Compound; Case; Functional; Remark; Energy of the heaped or upright form less the flat-lying form [eV]
a 4-atom Mn cluster on bare cubic TaN(100), distorted; unreacted with the surface; RPBE; "the same calculation in r2SCAN+rVV10 missed its lab check; rests on an intact structure that is metastable against reacting with the surface; a soft, vacancy-free slab, unlike the real crystal"; 0.34
Bi_5 on graphene; unreacted with the surface; r2SCAN+rVV10; "this method missed its lab check; the program warned about an electronic state"; -0.92
monolayer WSe2 with an adsorbed Ru_5 cluster; unreacted with the surface; r2SCAN+rVV10; this method missed its lab check; -1.71
Pd_6 cluster on the clean Ti-terminated TiN(111) surface; unreacted with the surface; GGA-PBEsol; "the same calculation in r2SCAN+rVV10 missed its lab check; a larger cell may hold a lower, longer shape; the slab's magnetism may be an artefact"; 2.75
supported Ir cluster of 5 atoms on α-SiO2(101) (cristobalite) with 4.9 single SiOH/nm²; unreacted with the surface; r2SCAN+rVV10; "this method missed its lab check; may include a change of the surface itself; rests on an intact structure that is metastable against reacting with the surface; the program warned about an electronic state; the flat form isn't level"; -0.21
a 6-atom Cu cluster on Si(111), with one CH3 on each top Si atom; unreacted with the surface; HSE06+D3(BJ)//r2SCAN+rVV10; the same calculation in r2SCAN+rVV10 missed its lab check; -0.02
adsorbed silver cluster of 6 atoms on clean MgO(100); unreacted with the surface; r2SCAN+rVV10; this method missed its lab check; 0.04
3-atom zinc nucleus on the clean α-Al2O3(0001) surface; unreacted with the surface; GGA-PBEsol; "the same calculation in r2SCAN+rVV10 missed its lab check; the flat form isn't level"; 0.20
a 2-atom Rh cluster on bare RuO2(110); unreacted with the surface; RPBE; "the same calculation in r2SCAN+rVV10 missed its lab check; the slab's magnetism may be an artefact"; 1.30
Sb6 cluster on freestanding monolayer MoS2 with one in 16 top S atoms missing; unreacted with the surface; HSE06+D3(BJ)//r2SCAN+rVV10; "the same calculation in r2SCAN+rVV10 missed its lab check; only one of the forms has an atom in the vacancy; the flat form isn't level"; -4.36
a 6-atom Mg cluster on W(110); unreacted with the surface; GGA-PBEsol; "the same calculation in r2SCAN+rVV10 missed its lab check; a larger cell may hold a lower, longer shape"; 1.49
4-atom Cu cluster on β-Si3N4(10-10) with 4.5 NH2 and 4.5 NH per nm²; unreacted with the surface; GGA-PBEsol; "the same calculation in r2SCAN+rVV10 missed its lab check; may include a change of the surface itself; an atom lies within the surface"; 0.02
Mo_6 cluster adsorbed on Ru(0001); unreacted with the surface; GGA-PBEsol; the same calculation in r2SCAN+rVV10 missed its lab check; 1.19
cluster of 4 copper atoms on an octahedrally coordinated (1T) HfS2 monolayer; unreacted with the surface; rev-vdW-DF2; "the same calculation in r2SCAN+rVV10 missed its lab check; the flat form isn't level"; -0.49
a 3-atom Pt cluster on Pt(111); unreacted with the surface; RPBE; the same calculation in r2SCAN+rVV10 missed its lab check; 0.87
monolayer WS2 with an adsorbed Au_2 cluster; unreacted with the surface; HSE06+D3(BJ)//r2SCAN+rVV10; the same calculation in r2SCAN+rVV10 missed its lab check; -0.54
adsorbed tungsten cluster of 4 atoms on clean GaN(10-10); unreacted with the surface; HSE06+D3(BJ)//r2SCAN+rVV10; "the same calculation in r2SCAN+rVV10 missed its lab check; rests on an intact structure that is metastable against reacting with the surface; the flat form isn't level"; 1.02
cluster of 2 tungsten atoms on an octahedrally coordinated (1T) PtSe2 monolayer; unreacted with the surface; rev-vdW-DF2; "the same calculation in r2SCAN+rVV10 missed its lab check; rests on an intact structure that is metastable against reacting with the surface; the flat form isn't level"; 0.38
a 5-atom Cu cluster on Al(111); unreacted with the surface; RPBE; the same calculation in r2SCAN+rVV10 missed its lab check; 0.75
adsorbed iridium cluster of 2 atoms on clean AlN(10-10); unreacted with the surface; HSE06+D3(BJ)//r2SCAN+rVV10; the same calculation in r2SCAN+rVV10 missed its lab check; 1.70
3-atom molybdenum nucleus on the clean α-MoO3(010) surface; unreacted with the surface; rev-vdW-DF2; "the same calculation in r2SCAN+rVV10 missed its lab check; an atom lies within the surface"; 0.01
Au_3 cluster on the clean W-terminated WC(0001) surface; unreacted with the surface; GGA-PBEsol; the same calculation in r2SCAN+rVV10 missed its lab check; 0.98
5-atom iridium cluster on the (111) surface of iridium; unreacted with the surface; RPBE; the same calculation in r2SCAN+rVV10 missed its lab check; 0.47
Ir_3 cluster adsorbed on Cu(100); unreacted with the surface; r2SCAN+rVV10; "this method missed its lab check; rests on an intact structure that is metastable against reacting with the surface"; 1.91